Simulation summary

With r²SCAN+U+rVV10 shifted to the HSE06 gap, we obtain for Rb₂LiVBr₆ (C2/m, #12) an onset of direct absorption at 1 per μm of 2.79 eV, a computed onset above band gap of 0.02 eV, an onset of direct absorption at 10 per μm of 3.32 eV, a direct absorption at 589 nm of 0.00 per μm and an efficiency of an ideal solar cell 0.5 μm thick by direct absorption of 5.1 %.